Calculated properties

We ran DFT (r2SCAN) on a single oxygen vacancy with an added NH unit near the amorphous HfO2/amorphous In2O3 heterointerface (5.4 Å into the a-HfO2 from interface 1) (remark: one site in one model; a metastable level in HSE06; the same calculation in HSE06 missed its lab check) and found that its thermodynamic transition level ε(+1/0) relative to the valence band maximum of amorphous In2O3 is 0.33 eV.